{"formula": "MgSc2Se4 spinel (100)", "xc": "r2SCAN+rVV10", "semilocal ionisation energy [eV]": 5.78, "semilocal electron affinity [eV]": 4.28}
{"formula": "Fe3Co intermetallic", "sg": "P4/mmm, tetragonal", "case": "(221) slab", "xc": "RPBE", "work function [eV]": 4.09}
{"formula": "palladium gallium phosphide (Pd8Ga2P)", "sg": "C2/m, monoclinic", "xc": "r2SCAN", "shear modulus [GPa]": 42, "Young's modulus [GPa]": 115}
{"formula": "calcium cadmium sulfide (CaCd3S4)", "sg": "P-43m, cubic", "xc": "r2SCAN+rVV10", "net moment [μB/atom]": 0.00}